Simulation summary

Within r²SCAN, a silicon interstitial in cubic ordered Ga0.25Al0.75P (#215) (an ordered alloy) is found to have a distance from the Si atom to its nearest neighbour, Ga (charge 0) of 2.25 Å and a distance from the Si atom to its nearest neighbour, Ga (charge -1) of 2.27 Å.